Computed values

Within r²SCAN, orthorhombic HgCd$_{2}$Te$_{3}$ (space group No. 36) is found to have an energy of mixing from HgTe and CdTe in the P63mc structure of 3.850 meV/atom.